Computed values

1. theta-aluminum(III) oxide in C2/m, aluminum monovacancy, charge state +2, total spin 3/2, Al site with CN = 4 (avg. Al–O 1.77 Å), point group ≈ C1: HSE (remark: a lower, rearranged state exists; the state is in doubt; the ground state is unsure) net spin magnetization summed over all Al sites -0.04 electrons, net spin magnetization summed over all O sites 3.04 electrons
2. wurtzite AlN in P63mc, N on Al's site, charge -2, spin 1, about Cs symmetry: DD-PBE0 on HSE06 geometries net spin magnetization summed over all Al sites 0.13 electrons, net spin magnetization summed over all N sites 1.87 electrons
3. polar orthorhombic hafnium(IV) oxide in Pca2_1, aluminum-for-hafnium substitution, +1 charge state, S = 1, near-C1 symmetry: r²SCAN on HSE06 geometries (remark: a lower, rearranged state exists; the electron may be partly the host's own) net spin magnetization summed over all Al sites -0.01 electrons, net spin magnetization summed over all Hf sites -0.05 electrons, net spin magnetization summed over all O sites 2.07 electrons
4. α-quartz silicon(IV) oxide in P3_221, defect pair of an aluminum-for-silicon substitution and fluorine in an interstitial position, defect charge -1, electron spin 1/2, point symmetry ~C1: DD-PBE0 on HSE06 geometries net spin magnetization summed over all Al sites 0.00 electrons, net spin magnetization summed over all F sites 0.21 electrons, net spin magnetization summed over all O sites 0.81 electrons, net spin magnetization summed over all Si sites -0.02 electrons
5. diamond cubic elemental silicon in Fd-3m, defect pair of a substitutional aluminum impurity and a substitutional platinum impurity, defect charge 0, electron spin 1/2, point symmetry ~C1: DD-PBE0 on HSE06 geometries net spin magnetization summed over all Al sites 0.02 electrons, net spin magnetization summed over all Pt sites 0.18 electrons, net spin magnetization summed over all Si sites 0.80 electrons
6. wurtzite gallium mononitride in P6_3mc, defect pair of an aluminum-for-gallium substitution and the nitrogen self-interstitial, charge state +1, S = 1, approximately Cs symmetry: HSE net spin magnetization summed over all Al sites 0.04 electrons, net spin magnetization summed over all Ga sites 0.11 electrons, net spin magnetization summed over all N sites 1.85 electrons